{"formula": "Fe2Y6Ge", "sg": "Immm", "xc": "DFT-r2SCAN", "mean Bader atomic volume of yttrium [Å3]": 21.8, "mean Bader atomic volume of iron [Å3]": 28.3, "mean Bader atomic volume of germanium [Å3]": 40.6}
{"formula": "C3H5N9O3", "sg": "P2_1", "xc": "r²SCAN+rVV10", "C 2p orbital occupancy per atom": 2.4, "band center ε_2p − E_VBM of occupied C states [eV]": -4.92, "H 1s orbital occupancy per atom": 0.5, "band center ε_1s − E_VBM of occupied H states [eV]": -5.46, "O 2p orbital occupancy per atom": 4.6, "band center ε_2p − E_VBM of occupied O states [eV]": -2.31}